DFT results

ωB97X-D3(BJ) predicts that gaseous Mg(thd)2 (name: bis(2,2,6,6-tetramethyl-3,5-heptanedionato)magnesium) has a center-to-ligand Mg-O separation of 1.942 angstrom, an O-Mg-O bond angle (min.) of 92 ° and a largest O–Mg–O bond angle of 119 °.